DFT results

Formula & Case & Functional & Remark & Result \\
\hline
amorphous AsTeSe (atomic ratio As:Te:Se = 15:24:61) & - & r2SCAN with HSE06's shift & a learned potential made the glass & RI at 1550 nm 3.304 \\
amorphous SiN:H (64 at.% Si, 31 at.% N and 5 at.% H, density 2.608 g/cm³) & - & r2SCAN+rVV10 & a learned potential made the glass & 300 K min. thermal conductivity (Cahill-Pohl) 1.3 W m-1 K-1; high-temperature minimum thermal conductivity (Cahill model) 1.7 W m-1 K-1; speed of sound (longitudinal) 8.55 km s⁻¹; transverse elastic wave velocity 4.90 km s⁻¹ \\
amorphous B39N27H23Si11 at 2.801 g/cm³ & - & r2SCAN+rVV10 & a learned potential made the glass; the glass is under strong stress & system pressure 16.0 GPa \\
amorphous Ga2O3 & O vacancy defect (VO), mean of the individual site values & HSE06 & this method missed its lab check; a learned potential made the glass & vertical level position in the gap measured from EV, charge change +1 to +2 1.68 eV; vertical charge transition level below the CBM, charge +1 to +2 2.07 eV; vertical level position in the gap measured from EV, charge change +1 to 0 3.81 eV; vertical charge transition level below the CBM, charge +1 to 0 -0.10 eV; vertical level position in the gap measured from EV, charge change 0 to +1 0.77 eV; vertical charge transition level below the CBM, charge 0 to +1 2.98 eV \\
amorphous In42Si30Mg14Zn14 oxide & - & r2SCAN+rVV10 & a learned potential made the glass & density d 4.88 g/cc \\
amorphous Hf66Si21Al13 oxynitride with 10% N & - & r2SCAN+rVV10 & a learned potential made the glass & 300 K min. thermal conductivity (Cahill-Pohl) 0.97 W m-1 K-1; high-temperature minimum thermal conductivity (Cahill model) 1.1 W m-1 K-1; speed of sound (longitudinal) 5.03 km s⁻¹; transverse elastic wave velocity 2.66 km s⁻¹ \\
amorphous In39Ga35Zn26 oxide & - & r2SCAN+rVV10 & a learned potential made the glass & 300 K min. thermal conductivity (Cahill-Pohl) 0.94 W m-1 K-1; high-temperature minimum thermal conductivity (Cahill model) 1.1 W m-1 K-1; speed of sound (longitudinal) 5.05 km s⁻¹; transverse elastic wave velocity 2.55 km s⁻¹ \\
amorphous La18.2Hf7.3Y5.8Ta5.1O63.5 & - & r2SCAN+rVV10 & a learned potential made the glass & harmonic specific heat at 100 K 0.153 kJ/(kg K); harmonic specific heat at 150 K 0.218 kJ/(kg K); harmonic specific heat at 200 K 0.265 kJ/(kg K); harmonic specific heat at 250 K 0.298 kJ/(kg K); harmonic specific heat at 300 K 0.320 kJ/(kg K); harmonic specific heat at 400 K 0.348 kJ/(kg K) \\
amorphous Hf93Pb7 oxide & - & r2SCAN+rVV10 & a learned potential made the glass; this method failed its lab check; its conductivities tend to be low & Allen-Feldman thermal conductivity at 300 K 0.809 W m-1 K-1; Dth at 300 K 0.323 mm²/s \\
amorphous Hf21.6Sc19.9O29.2N29.2 & - & r2SCAN+rVV10 & a learned potential made the glass & harmonic specific heat at 100 K 0.134 kJ/(kg K); harmonic specific heat at 150 K 0.206 kJ/(kg K); harmonic specific heat at 200 K 0.263 kJ/(kg K); harmonic specific heat at 250 K 0.305 kJ/(kg K); harmonic specific heat at 300 K 0.336 kJ/(kg K); harmonic specific heat at 400 K 0.374 kJ/(kg K) \\
amorphous Hf88Te12 oxide & - & r2SCAN+rVV10 & a learned potential made the glass & harmonic specific heat at 100 K 0.121 kJ/(kg K); harmonic specific heat at 150 K 0.178 kJ/(kg K); harmonic specific heat at 200 K 0.222 kJ/(kg K); harmonic specific heat at 250 K 0.255 kJ/(kg K); harmonic specific heat at 300 K 0.279 kJ/(kg K); harmonic specific heat at 400 K 0.310 kJ/(kg K) \\
amorphous Hf18.2Ta11.1Ba3.3O67.4 & - & r2SCAN & a learned potential made the glass & DC dielectric constant 18.221 \\
amorphous Si60Na33B7 oxide & - & r2SCAN+rVV10 & a learned potential made the glass & harmonic specific heat at 100 K 0.338 kJ/(kg K); harmonic specific heat at 150 K 0.497 kJ/(kg K); harmonic specific heat at 200 K 0.623 kJ/(kg K); harmonic specific heat at 250 K 0.725 kJ/(kg K); harmonic specific heat at 300 K 0.810 kJ/(kg K); harmonic specific heat at 400 K 0.936 kJ/(kg K) \\
amorphous Hf58Si25Nb17 oxide & - & r2SCAN+rVV10 & a learned potential made the glass & harmonic specific heat at 100 K 0.142 kJ/(kg K); harmonic specific heat at 150 K 0.212 kJ/(kg K); harmonic specific heat at 200 K 0.267 kJ/(kg K); harmonic specific heat at 250 K 0.310 kJ/(kg K); harmonic specific heat at 300 K 0.343 kJ/(kg K); harmonic specific heat at 400 K 0.388 kJ/(kg K) \\
amorphous Hf24.2Al7.6Zr2.8O65.4 & - & r2SCAN+rVV10 & a learned potential made the glass & electronic dielectric constant εel 4.08; relative permittivity εr (static) 16.8 \\
amorphous Si64C26O10 at 2.358 g/cm³ & - & r2SCAN+rVV10 & a learned potential made the glass & harmonic specific heat at 500 K 0.937 kJ/(kg K); harmonic specific heat at 600 K 0.980 kJ/(kg K) \\